Task: estimate the HSE06 result for NiCoLaP$_2$ (I$\bar{4}$m2).
Answer: formation energy -1.1 eV/atom